Calculated properties

Ag$_{2}$Mg$_{5}$Cd$_{3}$Br$_{18}$ (P321), temperature: 300; PET-OMAD, anharmonic (SCPH), on a structure that the potential relaxed and DFT didn't; MLIP-based SCPH anharmonicity σ at room temperature excluding zero-point fluctuations: 0.36
ScAlN$_{2}$ (Pna2$_{1}$), temperature: 300; PET-MAD, anharmonic (SCPH), on a structure that the potential relaxed and DFT didn't; MLIP-based SCPH anharmonicity σ at room temperature excluding zero-point fluctuations: 0.16